Simulation summary

Sr2ScF7 in P21/c, No. 14 (T = 300 K) was studied in DFT-r2SCAN, where its lattice thermal conductivity κ_L equals 1.7 W/m-K, its phonon thermal conductivity of the isotopically pure crystal equals 1.7 W/m-K, its lattice thermal conductivity at a grain size of 100 nm equals 1.5 W/m-K, its lattice component of thermal diffusivity equals 0.66 mm²/s, its volumetric heat capacity at constant volume equals 2.65 MJ/(m³ K) and its heat-capacity-weighted mean anharmonic linewidth relative to frequency (%) equals 4.5.
CeCdAsO in P4/nmm, No. 129 (T = 300 K) was studied in DFT-r2SCAN, where its a-axis lattice thermal conductivity equals 2.8 W/m-K, its b-axis lattice thermal conductivity equals 2.8 W/m-K and its phonon thermal conductivity parallel to c equals 1.4 W/m-K.
chalcopyrite ZnSnAs2 in I-42d, No. 122 (T = 300 K) was studied in r2SCAN+rVV10, where its lattice thermal conductivity κ_L equals 18 W/m-K, its phonon thermal conductivity of the isotopically pure crystal equals 18 W/m-K, its lattice thermal conductivity at a grain size of 100 nm equals 6.6 W/m-K, its lattice component of thermal diffusivity equals 11 mm²/s, its volumetric heat capacity at constant volume equals 1.57 MJ/(m³ K) and its heat-capacity-weighted mean anharmonic linewidth relative to frequency (%) equals 1.1. In experiments on it, the thermal conductivity is 15 W/(m K) (chalcopyrite, 300 K).
Within r2SCAN+rVV10, Cs2La2CeS6 in C2/m, No. 12 (T = 600 K) is found to have an a-axis lattice thermal conductivity of 1.3 W/m-K, a b-axis lattice thermal conductivity of 1.2 W/m-K and a phonon thermal conductivity parallel to c of 0.72 W/m-K.
Sr4OBr6 in P63mc, No. 186 (T = 300 K) was studied in r2SCAN+rVV10, where its lattice thermal conductivity κ_L equals 0.83 W/m-K, its phonon thermal conductivity of the isotopically pure crystal equals 0.84 W/m-K, its lattice thermal conductivity at a grain size of 100 nm equals 0.71 W/m-K, its lattice component of thermal diffusivity equals 0.60 mm²/s, its volumetric heat capacity at constant volume equals 1.39 MJ/(m³ K) and its heat-capacity-weighted mean anharmonic linewidth relative to frequency (%) equals 3.1.
Sr2PtTiO6 in P21/c (at 300 K) was studied in DFT-r2SCAN, where its lattice thermal conductivity κ_L equals 3.7 W/m-K, its phonon thermal conductivity of the isotopically pure crystal equals 3.7 W/m-K, its lattice thermal conductivity at a grain size of 100 nm equals 3.0 W/m-K, its lattice component of thermal diffusivity equals 1.4 mm²/s, its volumetric heat capacity at constant volume equals 2.73 MJ/(m³ K) and its heat-capacity-weighted mean anharmonic linewidth relative to frequency (%) equals 2.9.
CuAuS4 in P2/c, No. 13 (T = 600 K) was studied in DFT-r2SCAN, where its a-axis lattice thermal conductivity equals 3.6 W/m-K, its b-axis lattice thermal conductivity equals 2.0 W/m-K and its phonon thermal conductivity parallel to c equals 3.8 W/m-K.
Within DFT-r2SCAN, M-NdNbO4 (T = 300 K) is found to have an a-axis lattice thermal conductivity of 3.9 W/m-K, a b-axis lattice thermal conductivity of 3.0 W/m-K and a phonon thermal conductivity parallel to c of 4.2 W/m-K.
CaLaCoNbO6 in Pc, No. 7 (T = 600 K) was studied in r2SCAN+U, where its a-axis lattice thermal conductivity equals 1.9 W/m-K, its b-axis lattice thermal conductivity equals 1.7 W/m-K and its phonon thermal conductivity parallel to c equals 1.9 W/m-K.
Within r2SCAN+rVV10, CuIn2AsTe2 in I-4m2 (at 300 K) is found to have an a-axis lattice thermal conductivity of 9.8 W/m-K, a b-axis lattice thermal conductivity of 9.8 W/m-K and a phonon thermal conductivity parallel to c of 6.6 W/m-K.
CaSc2Se4 in P2/m (at 600 K) was studied in r2SCAN+rVV10, where its lattice thermal conductivity κ_L equals 2.9 W/m-K, its phonon thermal conductivity of the isotopically pure crystal equals 3.0 W/m-K, its lattice thermal conductivity at a grain size of 100 nm equals 2.4 W/m-K, its lattice component of thermal diffusivity equals 1.8 mm²/s, its volumetric heat capacity at constant volume equals 1.63 MJ/(m³ K) and its heat-capacity-weighted mean anharmonic linewidth relative to frequency (%) equals 2.9.
Within DFT-r2SCAN, NbO2 in I41/a, No. 88 (T = 300 K) is found to have an a-axis lattice thermal conductivity of 7.7 W/m-K, a b-axis lattice thermal conductivity of 7.7 W/m-K and a phonon thermal conductivity parallel to c of 11 W/m-K.